{"formula": "OH-terminated amorphous Al2O3 (7.2 OH nm⁻²)", "case": "full inhibitor layer of butylamine (bound by BuNH2 + OH* → C4H10N* + H2O), 1.11 nm² cell, 3.6 molecules per nm²", "xc": "r2SCAN+rVV10", "remark": "one patch of a glass that a learned potential made; some protons have moved; the full layer is unfavourable at 200 °C and 100 Pa; the slab has a lower form", "largest opening diameter after removal of the most weakly bound molecule [angstrom]": 3.9, "fraction of surface area covered by the molecules' vdW spheres": 0.91, "maximum gap diameter, d_max [angstrom]": 1.8, "⟨z_top⟩ of the adsorbed molecules relative to the surface [angstrom]": 3.6}
{"formula": "S segregated to the coincidence interface between Mo(110) and body-centered cubic Ta(110)", "case": "most stable site, one solute atom per 0.63 nm², matched at 9:8 surface cells, rotated by 19.5°, Ta strained by 1.1% and 1.1%", "xc": "r2SCAN", "remark": "an idealized interface, with no sites tried inside the Ta; an atom of the conductor has entered the other material", "nearest Mo neighbor distance of the S solute [angstrom]": 2.46, "nearest Ta neighbor distance of the S solute [angstrom]": 2.49, "Q_Bader(S solute) [e]": -1.37, "Voronoi polyhedral volume of the S solute atom [Å^3]": 14.6}
{"formula": "clean Al(111)", "case": "O atom (bonded to 3 Al of the surface; one of 2 alike) of reacted O2 (split into 2 × O (on Al)), coverage 0.91 per nm²", "xc": "RPBE ΔSCF on r2SCAN+rVV10 geometries", "remark": "its lab check passed, but had no case like this; other products may be lower", "O 1s core-electron binding energy (CEBE) from EF on a scale anchored to one measured line [eV]": 530.92}
{"formula": "wurtzite GaN", "sg": "P63mc", "case": "N on Ga's site, charge +1, C3v symmetry, local vibrational mode: the 4th highest of 5, in a phonon gap", "xc": "r2SCAN", "remark": "its lab check passed, but had no case like this", "ν_harm [cm⁻¹]": 398, "localised-mode wavenumber in the harmonic approximation for ¹⁵N rather than ¹⁴N on the defect's N site [cm⁻¹]": 393, "harmonic frequency with ¹⁵N substituted for a nearby ¹⁴N atom [cm⁻¹]": 394}
{"formula": "five-coordinate site of α-AlF3(01-12)", "case": "ligand transfer F* + GeCl4 → Cl* + GeFCl3, which hands Cl to a top Al atom (originally bonded to 5 F), 1.92 nm² cell", "xc": "HSE06-D3(BJ)//r2SCAN+rVV10", "remark": "r2SCAN+rVV10 missed its lab check on barriers; a lower path may exist", "Ea from the adsorbed state [eV]": 0.50, "transition-state energy relative to the separated reactants [eV]": -0.16, "reverse activation energy from the adsorbed products [eV]": 0.12}
{"formula": "4H-silicon carbide", "case": "N_C-P_Si associate, 4H polytype, charge 0, on the C site with 4 Si at 1.88 to 1.90 Å and the Si site with 4 C at 1.88 to 1.89 Å, atom: P with 3 C at 1.80 to 1.81 Å and 3 Si at 2.50 to 2.52 Å, part of the defect", "xc": "r2SCAN ΔSCF", "remark": "such values missed their lab check, which had only other elements", "P 2p binding energy minus that of phosphorus substituting for silicon in charge state +1 [eV]": -2.17, "initial-state contribution to the P 2p core-level shift relative to substitutional P on the Si site in charge state +1 [eV]": -1.87, "P 2p XPS shift due to final-state effects (referenced to phosphorus substituting for silicon in the +1 charge state) [eV]": -0.30}
{"formula": "amorphous SiO2", "case": "one Ne atom", "xc": "r2SCAN+rVV10", "remark": "a learned potential made the glass", "solution energy at the most stable site (relative to the free gas, negative if bound, median of 5 cells) [eV]": -0.16, "energy of solution from the free gas into the most stable site, zero-point energy included (negative if bound, median of 5 simulation cells) [eV]": -0.15}
{"formula": "antiperovskite Y3InC", "case": "r2SCAN structure", "xc": "r2SCAN", "remark": "its Fermi surface is small, so slight doping could change this greatly", "areal ballistic conductance for transport normal to the (001) plane [×10¹⁵ S/m²]": 0.0294, "areal ballistic conductance for transport normal to the (110) plane [×10¹⁵ S/m²]": 0.0267, "areal ballistic conductance for transport normal to the (111) plane [×10¹⁵ S/m²]": 0.0272}
{"formula": "aqueous cleavage of the Si-H bond of Si-H on the dimer of a nine-atom cage cut from Si(100) and capped with H (a cluster model of silicon) by HF2⁻", "case": "3 further explicit waters, etchant at 1 mol/L, associative path", "xc": "PBE0-D3(BJ)/SMD//B3LYP-D4", "remark": "this method missed its lab check; the change with temperature is unreliable", "log10 of the pseudo-first-order Eyring rate constant per bond in s⁻¹ at 80 °C and 1 mol/L etchant": -4.5}
{"formula": "wurtzite AlN with Zn on 4.17% of the cation sites and Si on 4.17% of the cation sites", "case": "stress-free, one quasi-random Al44Zn2Si2N48 cell", "xc": "PBEsol", "remark": "the same calculation in r2SCAN+rVV10 missed its lab check", "k_t² [%]": 6.9}
{"formula": "ionizing electron–molecule collision e + As(SH) → SH + As⁺ + 2e in the gas phase", "xc": "B2GP-PLYP-D3(BJ)//ωB97X-D3(BJ)", "remark": "not checked against measurements; an atom's spin-orbit lowering may be too small", "0 K thermochemical limit for the reaction [eV]": 12.12}
{"formula": "monoclinic Pd7Ga3", "sg": "C2/m, monoclinic", "case": "r2SCAN structure, axes b < c < a", "xc": "LAK + Boltzmann transport with a constant relaxation time", "remark": "the same calculation in r2SCAN missed its lab check on Hall coefficients for a constant mean free path; so anisotropic that a polycrystal's value can lie far from the mean", "directionally averaged low-field Hall coefficient R0 at T = 295 K [×10⁻¹⁰ m³/C]": 0.384}
{"formula": "Rh (rhodium)", "case": "r2SCAN structure", "xc": "LAK + Boltzmann transport with a constant relaxation time", "remark": "the same calculation in r2SCAN missed its lab check on Hall coefficients for a constant mean free path", "ordinary RH (295 K, B → 0) [×10⁻¹⁰ m³/C]": 0.494}
{"formula": "CO2(ads) on HfN(100) with Hf/N termination", "xc": "detailed balance with unit sticking on optB88-vdW//rev-vdW-DF2", "remark": "the same calculation in rev-vdW-DF2 missed its lab check on binding energies; the program warned about an electronic state", "base-10 logarithm of the desorption rate constant in s⁻¹ at 200 °C": -3.1, "base-10 logarithm of the desorption rate constant in s⁻¹ at 300 °C": 0.2, "base-10 logarithm of the desorption rate constant in s⁻¹ at 400 °C": 2.5}
{"formula": "amorphous InGaZnO_x (In/Ga/Zn molar ratio 2/1/3)", "case": "In atom (neighbours O at 2.08, 2.09, 2.15, 2.20 and 2.32 Å; nearest metal Zn at 2.99 Å; 4.6 Å from the defect) at an O vacancy (charge +1; the missing O was bonded to 2 In and 2 Zn; nearest metals In at 1.8 Å, Zn at 1.8 Å, Zn at 2.4 Å, In at 2.4 Å and Zn at 3.7 Å)", "xc": "HSE06 on r2SCAN geometries", "remark": "a learned potential made the glass; it may ionize in a larger cell; this form is never the stable one in HSE06", "s-orbital spin population in the atom's PAW sphere [electrons]": 0.005, "atomic p spin population (PAW sphere) [electrons]": 0.002, "local d spin magnetization in the PAW sphere [electrons]": 0.001}
{"formula": "Si3Ge (P-4m2) with Al on 2.08% of the Ge sites (2.5×10²⁰ cm⁻³)", "case": "ordered alloy, periodic array of neutral dopants, at the undoped r2SCAN lattice, no spin-orbit coupling", "xc": "r2SCAN", "remark": "not checked against measurements", "number of free holes per dopant atom": 1}
{"formula": "N on O's site in amorphous In-Zn oxide (In:Zn = 1:1)", "case": "at an O site originally bonded to In at 2.08 Å, In at 2.12 Å, In at 2.15 Å", "xc": "HSE06 (relaxed in HSE06)", "remark": "a learned potential made the glass; not checked against measurements, and a related check on crystals missed; one site in one model; may include the glass's own relaxation; includes a lasting rearrangement of the glass", "(+/0) charge transition level below the CBM [eV]": 1.43, "(+/-) charge transition level above the VBM [eV]": 1.12, "(+/0) charge transition level above the VBM [eV]": 0.58}
{"formula": "Ge(001)–GeO2 interface model 2", "case": "Ge atom (bonded to 1 O at 1.77 Å and 3 Ge at 2.42 to 2.46 Å; 1.6 Å into the Ge from the interface) in a stack", "xc": "HSE06", "remark": "one small model of the interface", "net charge on Ge from ground-state IAO population analysis [e]": 0.43}
{"formula": "gaseous Hf(SiH3)(OMe)3", "case": "name: trimethoxo(silyl)hafnium", "xc": "ωB97M-V//ωB97X-D3(BJ)", "change in cation energy upon geometry optimization from the neutral structure [eV]": -0.75}
{"formula": "aqueous oxidation of the Si-Si bond of Si(SiH3)F2-SiH3 (a cluster model of silicon) by H2O2 with H3O⁺", "case": "3 further explicit waters, etchant at 1 mol/L, its parts already together, multistep oxidation", "xc": "r2SCAN-D4/SMD//B3LYP-D4", "remark": "this method missed its lab check", "Δ‡G at 25 °C (greatest increase from the reactants or any preceding local minimum) [kJ/mol]": 44.0, "log10 of the reaction rate per bond in 1/s from the Eyring equation at 25 °C with the preassociated etchant complex at 1 M": 5.1}
{"formula": "amorphous InGaZnO_x (In/Ga/Zn molar ratio 1/3/2)", "case": "O atom (bonded to 2 In, 1 Ga and 1 Zn at 1.89 to 2.30 Å), defect-free, quenched sample 4", "xc": "r2SCAN with semicore states", "remark": "such values missed their lab check; a learned potential made the glass; the sign means little, as η is near 1", "¹⁷O quadrupolar coupling constant C_Q [MHz]": -2.33}
{"formula": "O-site N in amorphous In-Zn mixed oxide ([In]:[Zn] = 5:1)", "case": "at an O site originally bonded to In at 2.09 Å, In at 2.14 Å, In at 2.19 Å, Fermi level at the conduction band minimum, against ½N2 and ½O2", "xc": "HSE06 (relaxed in HSE06)", "remark": "a learned potential made the glass; not checked against measurements, and a related check on crystals missed; one site in one model", "charged-state formation energy (q = 0) [eV]": 4.77, "charged-state formation energy (q = -1) [eV]": 4.73}
{"formula": "tetragonal (P42/nmc) ZrO2 with La on 6.25% of the cation sites and compensating vacancies on 1.56% of the O sites, with the dopants filling adjacent cation planes in turn, normal to the polar phase's c axis", "case": "stress-free, Zr30La2O63 cell", "xc": "HSE06", "remark": "not checked against measurements", "shortest lattice parameter of the pseudocubic cell [angstrom]": 5.113, "bpc (apc ≤ bpc ≤ cpc) [angstrom]": 5.116, "longest pseudocubic lattice parameter [angstrom]": 5.208}
{"formula": "the gas-phase dissociative ionization e⁻ + PtO3 → PtO2⁺ + O + 2 e⁻", "xc": "r2SCAN-D4//ωB97X-D3(BJ)", "remark": "not checked against measurements", "0 K thermochemical limit for the reaction [eV]": 14.60}
{"formula": "gas-phase reaction WCl5 + Si(CH3)(OSiH3)3 → W(CH3)Cl4 + SiCl(OSiH3)3", "case": "second reactant: a molecular model of a methyl; surface modeled: a low-k organosilicate", "xc": "transition-state theory with Eckart tunneling on PBE0-D3(BJ)//ωB97X-D3(BJ)", "remark": "not checked against measurements; strong spin-orbit coupling is left out", "decadic logarithm of the reaction rate constant in cm³ per molecule per second at 100 °C in the high-pressure limit": -36.8, "decadic logarithm of the reaction rate constant in cm³ per molecule per second at 200 °C in the high-pressure limit": -32.5, "decadic logarithm of the reaction rate constant in cm³ per molecule per second at 300 °C in the high-pressure limit": -29.6, "decadic logarithm of the reaction rate constant in cm³ per molecule per second at 400 °C in the high-pressure limit": -27.6}
{"formula": "benzotriazole adsorbed on Ru(0001), with a full layer of H in fcc hollows", "case": "coverage 0.99 per nm², intact", "xc": "r2SCAN+rVV10", "remark": "not checked against measurements", "adsorbate binding energy Eb (more negative = stronger binding) [eV]": -0.79}
{"formula": "clean Cu(111)", "case": "reaction Ru(tmm)(CO)3 → Ru(tmm)(CO)2* + CO* (Ru(tmm)(CO)3 = tricarbonyl(trimethylenemethane)ruthenium) at a full inhibitor layer of acetylacetone (enol) (bound by Hacac → C5H7O2* + ½ H2; 2.7 per nm²), 1.48 nm² cell", "xc": "optB88-vdW//r2SCAN+rVV10", "remark": "not checked against measurements; the inhibitors move aside, over an unknown barrier; the top may be a constrained point on the way into the layer", "transition-state energy relative to the separated reactants [eV]": 0.39, "ΔETS = ETS(with inhibitor) − ETS(without inhibitor), best site on each surface [eV]": 0.43}
{"formula": "Ir(111)-(2×2)-O (θ = 1/4, fcc sites)", "case": "O atom (bonded to C; accepting an H bond from O) of intact adsorbed acetylacetone (enol), coverage 0.98 per nm²", "xc": "r2SCAN+rVV10", "remark": "a bond of the surface opens", "length of the O–C bond [angstrom]": 1.24, "H···acceptor distance of the hydrogen bond accepted from O [angstrom]": 1.62, "z coordinate relative to the highest non-hydrogen atom of the slab without adsorbate [angstrom]": 1.9}
{"formula": "3C-SiC (F-43m) with Al on 0.926% of the Si sites (4.5×10²⁰ cm⁻³)", "case": "periodic array of neutral dopants, at the undoped r2SCAN lattice, no spin-orbit coupling", "xc": "r2SCAN", "remark": "not checked against measurements", "VBM shift upon doping, with host-core alignment [eV]": 0.047, "remaining spectral weight at the top of the valence band [%]": 91, "Al character of the VBM [%]": 1.2, "ΔE_CBM (doped minus undoped, host cores aligned) [eV]": 0.024, "spectral weight retained by the conduction band edge [%]": 100, "proportion of the CBM wavefunction residing on Al [%]": 0.4}
{"formula": "MoOCl4* + Si* -> MoOCl3* + SiCl* on Mo (321)", "xc": "harmonic transition-state theory on rev-vdW-DF2", "remark": "this method missed its lab check on barriers; close to its periodic image, so may depend on the cell's size; only an estimate, as no saddle converged; further bonds break past the saddle", "200 °C forward rate constant per site at unit coverages, log10(k/s⁻¹)": 9.8, "300 °C forward rate constant per site at unit coverages, log10(k/s⁻¹)": 10.2, "400 °C forward rate constant per site at unit coverages, log10(k/s⁻¹)": 10.6, "log10 of the reverse reaction rate per site in s⁻¹ at unit coverages and 300 °C": 7.4}
{"formula": "CH3CC* + O* -> CH2CC* + OH* on W (110)", "xc": "r2SCAN+rVV10//rev-vdW-DF2", "remark": "not checked against measurements", "ΔE of reaction with adsorbates at infinite separation [eV]": 1.46}
{"formula": "gas-phase ion-pair formation e⁻ + SeMe(SMe) → Se(SMe)⁻ + CH3⁺ + e⁻", "xc": "PBE0-D3(BJ)//ωB97X-D3(BJ)", "remark": "not checked against measurements", "0 K thermochemical limit for the reaction [eV]": 10.51}